AuAg₆Ge (Amm2, #38) by r2SCAN → 4d-projected local density of states at the Fermi level per eV per silver atom 0.045, 5d-projected local density of states at the Fermi level per eV per gold atom 0.089, 4s-projected local density of states at the Fermi level per eV per germanium atom 0.081, 4p-projected local density of states at the Fermi level per eV per germanium atom 0.54
Na2Sr2Tl (I4/mmm) by r2SCAN → unscreened Drude ħω_p 4.00 eV, minimum unscreened plasma energy over polarizations 3.84 eV, lowest plasmon excitation energy 6.61 eV, plasmonic quality factor −ε1/ε2 at 633 nm 1.6, solar absorptance at zero transmittance 29 %, luminous transmittance T_lum for a 10 nm thin film 61 %
Ba2HfTiN4 (P4mm) by r2SCAN → shear modulus G 46.5 GPa, Young's modulus (Y) 122 GPa, Poisson ratio 0.32, ρ 6.83 g/cm³, bulk modulus (K) 107 GPa, A^U 1.7
CaAgNa₂F₆ (P1, #1) by r2SCAN → V/N 14 Å^3/atom